Task: estimate the r²SCAN+rVV10 on rev-vdW-DF2 geometries result for an ordered monolayer of the carboxylic acid C11H5F17O2 (R-COOH → RCOO* + H*, R = 1H,1H,2H,2H-perfluorodecyl, H* on a surface anion) on bare α-Al2O3(1-102) (2.74 molecules per nm², 2 per cell) (remark: this kind of calculation missed its lab check; such changes were mostly too negative).
Answer: work function shift relative to the uncoated surface, from the vacuum potential step in the absence of band bending -0.32 eV

Q: What does r²SCAN+rVV10 on rev-vdW-DF2 geometries give for an ordered monolayer of the phosphonic acid C7H9O3P (R-PO(OH)2 → RPO3H* + ½ H2, R = benzyl) on bare (110) surface of NiAl (packing density 3.46 molecules/nm², 2 per supercell) (remark: this kind of calculation missed its lab check; such changes were mostly too negative)?
A: The work function shift relative to the uncoated surface is -1.55 eV.

Q: What does optB88-vdW on rev-vdW-DF2 geometries give for an ordered monolayer of the phosphonic acid C2H7O3P (R-PO(OH)2 → RPO3H* + H*, R = ethyl, H* on a surface anion) on bare (10-10) surface of AlN (packing density 4.32 molecules/nm², 2 per supercell) (remark: this kind of calculation missed its lab check; such changes were mostly too negative; protons moved, so the layer isn't quite the equation's product; the molecules pull a cation off the surface, and may etch it)?
A: The work function shift relative to the uncoated surface, from the vacuum potential step in the absence of band bending is -0.69 eV.

Q: What does BEEF-vdW on rev-vdW-DF2 geometries give for an ordered monolayer of the alkyne C20H38 (R-C≡CH → RCC* + ½ H2, R = octadecyl) on bare (110) surface of RuAl (packing density 3.19 molecules/nm², 2 per supercell) (remark: this kind of calculation missed its lab check; r2SCAN+rVV10's magnetism here may be an artefact; such changes were mostly too negative)?
A: The work function shift relative to the uncoated surface is -1.03 eV.